ordered CdSe0.5Te0.5 (P3m1) was studied in GGA-PBEsol, where its lattice constant a equals 4.443 Å, its lattice constant c equals 7.273 Å, its density equals 5.762 g/cm³, its mean distance to the nearest neighbour equals 2.679 Å and its mean distance from Se to its 4 nearest neighbours equals 2.668 Å.
When Sb2Te3 (R-3m) is measured, a = 4.25, c = 30.4 Å (tellurantimony, tellurobismuthite type) and the density is 6.5 g/cm³ (300 K). Within r2SCAN+D3(BJ), rhombohedral antimony telluride is found to have a lattice constant a of 4.280 Å, a lattice constant c of 30.95 Å, a density of 6.355 g/cm³, a mean distance to the nearest neighbour of 3.030 Å and a mean spacing of the layers of 10.32 Å.